Computed values

an intermediate of the gas-phase reaction MoO2Br2 + Si(OH)3(Si(OH)3) → MoO2(Si(OH)3)Br + SiBr(OH)3 (singlet, whose only reacting bonds are the old Si-Si and the new Si-Br, off the path; second reactant: a molecular model of an oxygen vacancy, which is an Si-Si bond; surface modeled: silica) was studied in PBE0-D3(BJ)//ωB97X-D3(BJ) (remark: not checked against measurements), where its ΔH_298 with respect to the isolated reactants equals -26.0 kJ/mol.

Within rev-vdW-DF2, HfF2(a) → HfF(a) + F(a) on HfN(100)-Hf/N (remark: this method missed its lab check) is found to have a forward activation barrier from the adsorbed reactant of 1.78 eV.

Within hybrid DFT (HSE06), Mn replacing La (MnLa) in A-type lanthanum(III) oxide (q = -1, S = 5/2, approximately C_3v symmetry) is found to have a combined contribution of all lanthanum atoms to the net spin magnetisation of 0.03 electrons, a combined contribution of all manganese atoms to the net spin magnetisation of 4.66 electrons and a combined contribution of all oxygen atoms to the net spin magnetisation of 0.31 electrons.

Cleavage along a (111) plane decorated with F interstitials in Rh (metallic rhodium) (Fm-3m) (4.0 F atoms/nm² (1 per 4 primitive in-plane cells), charge-neutral supercell, cleavage plane between atomic layers 2.19 Å apart, F in the crystal prior to cleavage) was studied in DFT (r2SCAN) (remark: r2SCAN probably overstates the clean faces' magnetism), where its Bader charge on F equals -0.66 e, its d_min(F-Rh) equals 1.928 Å and its elongation along the sheet normal equals 0.60 Å.

An O atom (bonded to 2 In and 1 Ga; 2.83 Å from the defect) at an O vacancy with one H 3.9 Å away (charge -1; as H on metal; the missing O was bonded to 1 In, 2 Ga and 1 Zn; the metals nearest to the vacant site are Zn at 1.5 Å, Ga at 1.8 Å, Ga at 2.1 Å, Zn at 2.6 Å and In at 3.6 Å) in amorphous multicomponent oxide with In, Ga and Zn cations in a mole ratio of 2:3:1 was studied in DFT (r2SCAN) (remark: such values missed their lab check; a learned potential made the glass; metals trap two of the electrons, and in HSE06 such forms are almost never as stable as charge +1), where its ¹⁷O quadrupolar coupling constant C_Q equals 5.65 MHz and its asymmetry parameter η of the electric field gradient tensor equals 0.35.

Within HSE06 ΔSCF on r2SCAN+rVV10 geometries, an O atom (in Cl3HMoO2; bonded to O and Mo) of the adsorbed product of the step O-MoCl4* + H2O2 → O-MoCl3(OOH)* + HCl (earlier: MoCl5 binds at O-H and loses Cl as HCl) on SiO2(101) (α-cristobalite, single SiOH: 4.9 nm⁻²) (adsorbate coverage of 0.61 per nm²) (remark: not checked against measurements; the product may have lower forms; less sure, as electrons probably drifted into a level that the hole pulls down) is found to have an O 1s BE shift (ref. O bound to H and O in H2O2 gas) of -1.58 eV.

Within DFT (r2SCAN), Sc replacing Si (ScSi) in Si2N2O (disilicon dinitride oxide) (Cmc2_1) (charge -1, atom: Si with 1 O at 1.59 Å and 3 N at 1.73 Å, 3.2 Å from the defect) is found to have a ground-state partial charge on silicon from Bader analysis of 3.11 e and a change in Si Bader charge relative to the perfect crystal of -0.02 e.

GaSb (F-43m) at 6.25% Ge occupancy of the Ga site (1.1×10²¹ Ge atoms per cm³) (periodically repeated neutral impurity, at the pure host's r2SCAN+rVV10 lattice constants, SOC not included) was studied in LAK on r2SCAN geometries (remark: not checked against measurements; the sampled k-points may miss some valleys), where its Fermi level relative to the conduction band minimum of the undoped host at the same electron concentration with a jellium background equals 0.566 eV.